DFT results

- BVS₄ [I4̄, no. 82], Mo_{V}, 1-in-5 replacement: PBE (remark: doubtful: the moment doesn't fit the electron count, so bands are partly filled on this k-mesh) net spin moment of the cell 0.556 μB, largest spin moment on one atom 0.329 μB